First-principles data

A (132)-oriented surface of Rh₃Mg₂Si [No. 65] was studied in DFT (r2SCAN), where its surface energy equals 1.8 J/m².